[r2SCAN+D3(BJ)] Ti₂MoCu [#225]: electronic DOS in a window of about ±0.4 eV centered on the Fermi energy = 0.761 states/eV per atom
[HSE12s] Hf4NbC2N3 [Cm], (010) surface, 6.8 Å film (remark: doubtful): electronic DOS in a window of about ±0.2 eV centered on the Fermi energy = 0.235 states/eV per atom
[r2SCAN] Ir₂Pd₂CoNi₃Si₄ [#42]: electronic DOS in a window of about ±0.4 eV centered on the Fermi energy = 0.489 states/eV per atom, modulus of rigidity (Hill average) = 76.40 GPa, Young's modulus E in the Hill approximation = 206.6 GPa, mixing enthalpy with respect to P4mm IrPdNi₂Si₂ and P4mm IrPdCo₂Si₂ = 2.484 meV/atom, polycrystalline Poisson's ratio ν (Hill average) = 0.352, longitudinal wave velocity of the polycrystalline aggregate = 5.618 km s⁻¹
[revPBE0] ordered In₀.₂₅Ga₀.₇₅Te₀.₂₅Se₀.₇₅ [#1], S dopant on a Se site (site 6 of 6), 1 in every 12 substituted: calculated maximum bandgap in the neighbourhood of the Fermi energy = 1.688 eV, calculated occupied-unoccupied gap = 1.688 eV
[r2SCAN] Ca₃STe₂ [#194]: harmonic mean of the directional hole effective masses = 0.390 mₑ
[PET-MAD-S 1.6 (machine-learned potential)] NbRh₂Zn [#139], (100)-oriented surface, 6.1 Å thin film: surface energy per unit area = 2.1 J/m²
[PBEsol] La₂Sn₂O₇ [#227], Re dopant on a Sn site, 1 in every 8 substituted: net magnetic moment of the simulation cell (spin only) = 3 μB
[r2SCAN+rVV10] cubic Laves phase NbCo₂: electronic DOS in a window of about ±0.4 eV centered on the Fermi energy = 1.432 states/eV per atom